According to derived from our DFT code (r2SCAN) and from the RPA on formation and cohesion (on r2SCAN's orbitals), Bi4Au3O12 [Im-3] has a RPA–DFT formation energy discrepancy of 0.078 eV/atom.
According to derived from our DFT code (r2SCAN) and from the RPA on formation and cohesion (on r2SCAN's orbitals), PdAu3 [I4/mmm] has a RPA–DFT formation energy discrepancy of 0.023 eV/atom.
According to derived from our DFT code (r2SCAN) and from the RPA on formation and cohesion (on r2SCAN's orbitals), Y2Hf2N3 [C2/m] has a RPA–DFT formation energy discrepancy of 0.09 eV/atom.
At the derived from VASP (r2SCAN) and from the RPA on formation and cohesion (on r2SCAN's orbitals) level, Hf6Al7 [R-3m] shows a RPA–DFT formation energy discrepancy of 0.072 eV/atom.
According to derived from our DFT code (r2SCAN) and from the RPA on formation and cohesion (on r2SCAN's orbitals), brownmillerite barium indium oxide has a RPA–DFT formation energy discrepancy of 0.033 eV/atom.
According to derived from VASP (r2SCAN) and from the RPA on formation and cohesion (on r2SCAN's orbitals), NaBa2N [R3m] has a RPA–DFT formation energy discrepancy of 0.075 eV/atom.
According to derived from VASP (r2SCAN) and from the RPA on formation and cohesion (on r2SCAN's orbitals), CaRh6Ge3Sb [P-6m2] has a RPA–DFT formation energy discrepancy of 0.039 eV/atom.
According to derived from our DFT code (r2SCAN) and from the RPA on formation and cohesion (on r2SCAN's orbitals), Hf3ZrO [Cm] has a RPA–DFT formation energy discrepancy of 0.032 eV/atom.
According to derived from our DFT code (r2SCAN) and from the RPA on formation and cohesion (on r2SCAN's orbitals), Hf2Zn [I4/mmm] has a RPA–DFT formation energy discrepancy of 0.052 eV/atom.
At the derived from our DFT code (r2SCAN) and from the RPA on formation and cohesion (on r2SCAN's orbitals) level, PdAu [R-3m] shows a RPA–DFT formation energy discrepancy of 0.004 eV/atom.
According to derived from our DFT code (r2SCAN) and from the RPA on formation and cohesion (on r2SCAN's orbitals), MnP-type rhodium monogermanide has a RPA–DFT formation energy discrepancy of 0.028 eV/atom.
At the derived from our DFT code (r2SCAN) and from the RPA on formation and cohesion (on r2SCAN's orbitals) level, Zr3Ti2Si3 [P63/mcm] shows a RPA–DFT formation energy discrepancy of 0.044 eV/atom.
According to derived from VASP (r2SCAN) and from the RPA on formation and cohesion (on r2SCAN's orbitals), TaAg2 [P6/mmm] has a RPA–DFT formation energy discrepancy of 0.005 eV/atom.
According to derived from our DFT code (r2SCAN) and from the RPA on formation and cohesion (on r2SCAN's orbitals), Y2ZrN3 [C2/m] has a RPA–DFT formation energy discrepancy of 0.062 eV/atom.
At the derived from our DFT code (r2SCAN) and from the RPA on formation and cohesion (on r2SCAN's orbitals) level, Ca2GaGeN [P21/m] shows a RPA–DFT formation energy discrepancy of 0.09 eV/atom.
According to derived from VASP (r2SCAN) and from the RPA on formation and cohesion (on r2SCAN's orbitals), Zr2ZnC [Cmcm] has a RPA–DFT formation energy discrepancy of 0.008 eV/atom.